Calculated properties

According to ωB97M-V//ωB97X-D3(BJ), the gas-phase dissociation AlMe2(NEtMe) → AlMe2 + NEtMe (remark: not checked against measurements) has a bond dissociation energy at 0 K of 4.11 eV.

At the LAK on r²SCAN geometries level, an O atom (bonded to 2 In and 1 Ga; 3.74 Å from the defect) at interstitial H (charge -1; as H on metal; nearest metals In at 1.8 Å, In at 1.9 Å, Ga at 2.8 Å, In at 3.4 Å and Ga at 3.5 Å) in amorphous In-Ga-Zn oxide (In:Ga:Zn = 2:1:1) (remark: such values missed their lab check; a learned potential made the glass; usually not the lowest form at this charge) shows a NQCC C_Q for ¹⁷O of 4.06 MHz.

According to HSE06 ΔSCF on r²SCAN+rVV10 geometries, a surface Al atom (bonded to O and 3 N; 1.6 Å below the surface's top heavy atom; one of 6 alike) of AlN(10-10) with one OH on each surface Al atom and one H on each surface N atom (remark: its lab check passed, but had no case like this; the surface is metastable, as it has a lower form) has an Al 2p3/2 binding energy shift relative to the substrate peak of 0.16 eV.

According to DFT-r2SCAN, substitutional Au on the Al site (AuAl) in scandium trialuminide [Pm-3m, #221] has a partial charge on gold from Bader analysis of -2.21 e, an atomic magnetic moment of gold of 0.0 μ_B, a defect relaxation volume of 0.8 Å^3, a shortest gold-aluminum distance of 2.85 angstrom and a shortest gold-scandium distance of 2.95 angstrom.

According to CCSD(T)//ωB97X-D3(BJ), gaseous GaH(NH3) (name: amminehydridogallium) (remark: not checked against measurements) has a vertical IE of 7.39 eV and a first adiabatic ionization energy of 7.04 eV.

At the r²SCAN+rVV10 level, an initially bare α-Al2O3(0001) slab carrying 5.1 adsorbed HF per nm² (in-plane supercell area: 1.37 nm2) (remark: a rebuilt layer, which a real surface needn't reach; from a provisional projection) shows a pre-modification mean ICOHP of the back bonds to Al that survive, at surface O that becomes bonded to 1 added H of -5.69 eV and a bond-averaged ICOHP for intact back bonds from surface O with 1 added H to neighboring Al, after modification of -4.28 eV.

At the r²SCAN + Boltzmann transport level, Pd2Ta [Immm, #71] (remark: this method missed its lab check; the phonons aren't converged) shows a phonon-limited electrical resistivity along a at 673 K of 29.8 μΩ cm, a ρ_ph along the b axis at 673 K of 27.3 μΩ cm, a c-axis phonon-limited resistivity at 673 K of 68.3 μΩ cm and an average electrical resistivity over crystal directions at 673 K, phonon scattering only of 35.4 μΩ cm.

According to transition-state theory on PBE0-D3(BJ), the gas-phase reaction Zr(OMe)3(OiPr) → Zr(OH)(OMe)3 + propene (remark: not checked against measurements) has a log10 of the high-pressure-limit rate constant in s⁻¹ at 200 °C of -15.6, a log10 of the high-pressure-limit rate constant in s⁻¹ at 300 °C of -10.5 and a log10 of the high-pressure-limit rate constant in s⁻¹ at 400 °C of -6.8.